Formula	Space group	Theory	Result
C14H10F2N2O2	P21/c	r2SCAN+rVV10	nearest neighbours (H–N) 1.02 Å; nearest neighbours (C–H) 1.08 Å; nearest neighbours (C–O) 1.24 Å; nearest neighbours (C–F) 1.35 Å; nearest neighbours (C–C) 1.38 Å
Li2ZrGeTe4	P2/m	r2SCAN+rVV10	nearest neighbours (Zr–Te) 2.89 Å; nearest neighbours (Ge–Te) 2.92 Å; nearest neighbours (Li–Te) 2.98 Å
LaTaN3	C2/m	r2SCAN	nearest neighbours (N–N) 1.37 Å; nearest neighbours (Ta–N) 1.88 Å; nearest neighbours (La–N) 2.40 Å
orthorhombic Mn4GeAs3	Pmm2, #25	r2SCAN	nearest neighbours (Mn–As) 2.57 Å; nearest neighbours (Mn–Ge) 2.57 Å
hexagonal SrNiZn	P-6m2, #187	r2SCAN	nearest neighbours (Ni–Zn) 2.41 Å; nearest neighbours (Sr–Ni) 3.27 Å
orthorhombic VMo2B4	Immm, #71	r2SCAN	nearest neighbours (B–B) 1.72 Å; nearest neighbours (Mo–B) 2.28 Å; nearest neighbours (V–B) 2.33 Å
tetragonal Ag5Zn2Sn	I4/mmm, #139	r2SCAN	nearest neighbours (Ag–Ag) 2.83 Å; nearest neighbours (Ag–Sn) 2.83 Å; nearest neighbours (Ag–Zn) 2.83 Å
orthorhombic TlBeCrS3	Cmcm, #63	r2SCAN	nearest neighbours (Be–S) 2.07 Å; nearest neighbours (Cr–S) 2.43 Å; nearest neighbours (Tl–S) 3.26 Å